orthorhombic Ta$_2$ZrMoP$_4$ (space group Pmm2, No. 25) by rMS-RPBEl => average DOS within approximately ±0.2 eV of the Fermi level 0.253 states/eV per atom
hexagonal Ca$_2$LaSi$_6$ (space group P6/mmm, No. 191) by r2SCAN meta-GGA => volume per atom 20.9 A^3/atom
rhombohedral In$_4$AlP$_4$Sb (space group R3m, No. 160) by r²SCAN50 => calculated bandgap 2.19 eV
GaAl2BN4 (space group I-4), at 3 GPa by DFT (PBEsol) => volume per atom 9.3 A^3/atom
rhombohedral InGa$_4$Al$_3$P$_8$ (space group R3m, No. 160) by DFT (PBEsol) => lowest optical phonon frequency at Γ (imaginary shown as negative) 37.24 1/cm, κ$_l$,avg (300 K) 30.60 W m⁻¹ K⁻¹, κ$_{lat}$ ⊥ c at 300 K 38.02 W m⁻¹ K⁻¹, κ$_{ph}$ ∥ c at 300 K 15.74 W m⁻¹ K⁻¹, isotopically pure lattice thermal conductivity κ$_{pure}$ at 300 K, averaged over x, y and z 31.55 W m⁻¹ K⁻¹
HfTi4MoN6 (space group P4/mmm) by optB88-vdW => average DOS within approximately ±0.4 eV of the Fermi level 0.495 states/eV per atom
cubic CaCu$_2$In (space group Fm$\bar{3}$m, No. 225) by WC => lowest optical phonon frequency at Γ (imaginary shown as negative) 79.93 1/cm
rhombohedral Bi$_3$InS$_6$ (space group R3m, No. 160) by N12 => calculated minimum direct band gap 1.071 eV